Formula; Space group; System; Theory; Remark; Result
BPSG with an atomic ratio B:P:Si = 3:2:14 (modeled as Si28B6P4O75); -; reaction P-O + HBr → P-Br + H-O of one molecule with one P-O bond, lowest among the bonds of this kind examined; r2SCAN+rVV10; "this method missed its lab check on reaction energies; the glass is a bond-switching model"; reaction energy (from the free gas and the empty glass, negative if favourable) -0.06 eV
atomistic model 3 of SiO2 on the (001) surface of silicon; -; "O atom (bonded to 2 Si at 1.62 to 1.63 Å with an angle of 143°; 4.3 Å from the defect's centre; 0.6 Å into the amorphous SiO2 from the interface) at a Si vacancy with added 2 H (charge 0; 3.4 Å into the Si from the interface) in a stack"; HSE06 ΔSCF; "atoms' shifts narrowly missed their lab check; one small model of the interface"; core-level O 1s binding-energy shift (relative to the mean line inside the amorphous SiO2 without the defect) -0.87 eV
hydrogen-terminated silicon (110) with one Si-H bond per top-layer atom; -; etch step (*Si)(*SiH)2SiH + Br(g) → (*Si)(*SiH)2Si• + HBr(g) (Br• taking H), in-plane cell area of 1.25 nm²; r2SCAN+rVV10; -; change in the cell's outward dipole (after the step, with any gaseous product gone, from the surface before the step) -0.01 e Å
a-InGaO (In:Ga = 1:1); -; O atom (neighbours In at 2.03 Å (which has 5 O), In at 2.04 Å (6 O), In at 2.10 Å (6 O)), sample 7, generated by quenching, no defect introduced, smeared by 1 eV, energy axis anchored to the peak position measured for ZnO; r2SCAN with half a core hole; "such values missed their lab check; a learned potential made the glass"; "onset of the O K-edge absorption (where the cross-section reaches 0.25 Mb) 531.63 eV; centroid of the O K-edge absorption (over 528 to 548 eV) 538.77 eV; peak energy of the O K-edge absorption (1st of 2 peaks) 533.7 eV; peak energy of the O K-edge absorption (2nd of 2 peaks) 539.3 eV"
the reaction CH2C(CH)CH2* → CH2CCH* + CH2* on Al-terminated Ni2Al3(10-11); -; -; r2SCAN+rVV10//rev-vdW-DF2; the same calculation in rev-vdW-DF2 missed its lab check; activation barrier from the adsorbed reactant 1.72 eV
bare aluminum (111) substrate; -; "band of the antisymmetric Al-O stretch of O bonded to three Al (mixed with the Al-O stretch of O bonded to Al and Mo; the higher in wavenumber of 2 such; one mode per cell) at the reacting site after the step MoO2Cl2 → MoOCl2* + O*, simulation cell of 1.1 nm²"; r2SCAN+rVV10; "such values missed their lab check in r2SCAN+rVV10; the product may have lower forms"; harmonic wavenumber 626 cm-1
m-ZrO2 (111) slab in vacuum (P21/c, 6 cation layers); -; bare, doped with 2 N for O and 1 O vacancy per 49 Å² cell, dopants in the middle layers; PBEsol on r2SCAN+rVV10 geometries; not checked against measurements; "solution energy (taking up NH3 and giving off H2O) 2.900 eV per N; magnitude of the change on doping in the vacuum-level step 0.01 eV"
C-type Y2O3; -; nearest-neighbor N_{O}–Ca_{Y} pair, charge +2, spin 1, on the Y site with 6 O at a mean 2.28 Å, about C1 symmetry, nucleus: O with 4 Y at 2.28 to 2.31 Å, 2.89 Å from the atom with the most spin; HSE06; -; "principal ¹⁷O hyperfine value (smallest in size) -0.30 MHz; principal ¹⁷O hyperfine value (middle in size) -0.34 MHz; principal ¹⁷O hyperfine value (largest in size) -7.14 MHz; core-polarization part of the isotropic ¹⁷O hyperfine coupling 1.70 MHz"
hydroxylated anatase TiO2(001), with 4.7 terminal OH per nm²; -; "Br atom (in Br3Ti; bonded to Ti; accepting an H bond from O) of the adsorbed product of the step O-H* + TiBr4 → O-TiBr3* + HBr, coverage 0.78 per nm²"; r2SCAN ΔSCF on r2SCAN+rVV10 geometries; "its lab check passed, but had no case like this; the real surface's full reconstruction is left out; the product may have lower forms"; core-level Br 3d5/2 binding energy (from the vacuum level of the adsorbate-free surface, calibrated to one measured line) 74.59 eV
Cu diffusion along the Σ7 (321)[-111] symmetric tilt grain boundary in fcc Ir; -; -; r²SCAN; this method missed its lab check; "activation energy including any defect formation (along [-111]) 2.62 eV; activation energy including any defect formation (along [1-45]) 2.70 eV; activation energy in the easiest direction minus the bulk's -1.39 eV; activation energy in the easiest direction minus the bulk's, plus the segregation energy -1.56 eV"
In-Ga-Zn oxide (amorphous, 1:3:2 metal atomic ratio); -; "O atom (bonded to 1 In, 1 Ga and 1 Zn; 2.81 Å from the defect) at interstitial H (charge +1; as a hydroxyl; nearest metals Zn at 2.2 Å, Zn at 2.4 Å, In at 2.6 Å, Zn at 2.6 Å and Ga at 2.9 Å)"; r²SCAN; "such values missed their lab check; a learned potential made the glass"; "quadrupole coupling C_Q of ¹⁷O 4.95 MHz; field-gradient asymmetry η 0.12"
Rh(CH2CHCH2)(CO)2 adsorbed on Rh(111) precovered with 2.0 CH2CHCH2 per nm²; -; 1.01 nm² cell; rev-vdW-DF2; -; "shortest bond from adsorbate Rh to surface Rh 2.57 Å; shortest bond from adsorbate C to surface Rh 1.90 Å; longest Rh-C bond length within the adsorbate 2.19 Å; longest C-C bond length within the adsorbate 1.42 Å; C-O bond length within the adsorbate 1.19 Å"
a-GaZnO (Ga:Zn = 1:2); -; "Ga atom (with a share of the trapped electrons; neighbours O at 1.89, 1.89 and 2.06 Å; nearest metal Zn at 2.52 Å; 1.95 Å from the defect) at an O vacancy (charge 0; the missing O was bonded to 2 Ga and 1 Zn; nearest metals Zn at 1.5 Å, Ga at 1.9 Å, Ga at 2.4 Å, Zn at 3.2 Å and Zn at 3.4 Å)"; r2SCAN ΔSCF; "not checked against measurements; a learned potential made the glass"; core-level Ga 2p binding-energy shift (relative to its element's mean in the defect-free film) -0.51 eV
Al3GaP4; P-43m, #215; Ni_{Al}, alloy with an ordered atomic arrangement; r2SCAN with HSE06 band edges; "a charge may not be stable; this method missed its lab check"; "highest stable charge 1 e; lowest stable charge -2 e"
w-AlN; -; nearest-neighbor S_{N}–B_{Al} pair, charge 0, spin 1/2, about Cs symmetry, nucleus: N with 1 B at 1.60 Å and 3 Al at 1.90 to 1.93 Å, 1.6 Å from the atom with the most spin, mean of 2 alike; DD-PBE0 on HSE06 geometries; this charge is never the stable one; "isotropic ¹⁴N hyperfine coupling a 15.5 MHz; axial ¹⁴N hyperfine coupling b (A∥ = a + 2b) 1.64 MHz; quadrupole coupling eQVzz/h of ¹⁴N 1.58 MHz; net spin on the atom (in its Voronoi cell) 0.042 electrons"
In-Ga-Zn oxide (amorphous, 1:4:1 metal atomic ratio); -; O atom (bonded to 1 In, 2 Ga and 1 Zn at 1.88 to 2.19 Å), defect-free, melt-quenched sample 7; r²SCAN; "such values missed their lab check; a learned potential made the glass"; "quadrupole coupling C_Q of ¹⁷O -2.98 MHz; field-gradient asymmetry η 0.87"